Simulation summary

A neutral Te-on-Ti antisite in Na2TiTeO6 (R-3) (40-atom cell, from the pure elements) was studied in r2SCAN meta-GGA, where its formation energy equals 8.5 eV. Within r2SCAN+SOC, a neutral Zr vacancy (site 1 of 3) in Hf2Zr4CN5 (Pmmm) (48-atom cell, from the pure elements) (remark: doubtful) is found to have a formation energy of 4.0 eV. A neutral lithium interstitial defect (Li_i) in In8PAs6Sb (Fmm2) (32-atom cell, from the pure elements) was studied in HSE06 hybrid DFT (remark: doubtful: it includes the strain energy of another functional's geometry), where its formation energy equals 0.1 eV. A neutral Nb-on-Ge antisite (next to 8 Nb and 2 Ta) in TaNb4Ge3 (C2/c) (32-atom cell, from the pure elements) was studied in PET-MAD-S 1.6 (machine-learned potential), where its formation energy equals 2.3 eV.